At the rev-vdW-DF2 level, the reaction Ta(N(CH3)2)3(NH2)* → Ta(N(CH3)2)3(NH)* + H* on N-terminated ε-TaN(10-11) (remark: this method missed its lab check) shows an activation energy from the adsorbed reactant of 0.85 eV.
At the rev-vdW-DF2 level, the reaction CHCO* → CHC* + O* on Rh(211) (remark: this method missed its lab check) shows an activation energy from the adsorbed reactant of 1.42 eV.
According to rev-vdW-DF2, splitting of CHCHCHCHCHCH* into co-products CHCHCHCH* and C2H2* on the (110) face of molybdenum (remark: this method missed its lab check) has an activation energy from the adsorbed reactant of 0.48 eV.
According to r2SCAN+rVV10//rev-vdW-DF2, the reaction CHNH2* → CNH2* + H* on Ru(10-15) (remark: the same calculation in rev-vdW-DF2 missed its lab check) has an activation energy from the adsorbed reactant of 0.20 eV.
At the RPBE//rev-vdW-DF2 level, the reaction Ta(CO)* → Ta* + CO* on Al-terminated Al3Ta(110) shows an activation energy from the adsorbed reactant of 1.45 eV.
According to RPBE//rev-vdW-DF2, the Cl-transfer step from adsorbed WOCl to the W(110) surface, WOCl* → WO* + Cl* has an activation energy from the adsorbed reactant of 0.80 eV.
At the r2SCAN+rVV10//rev-vdW-DF2 level, *SiCl2F → *SiCl2 + *F on C54-TiSi2(111) (Si-terminated) (remark: the same calculation in rev-vdW-DF2 missed its lab check) shows an activation energy from the adsorbed reactant of 0.50 eV.
At the rev-vdW-DF2 level, the reaction cyclo[CH(CH2CH3)CH2CH2CH2CH2]* → cyclo[C(CH2CH3)CH2CH2CH2CH2]* + H* on Ir(111) (remark: this method missed its lab check; further bonds break past the saddle) shows an activation energy from the adsorbed reactant of 0.71 eV and a transition-state energy relative to the gas-phase reactant of -0.16 eV.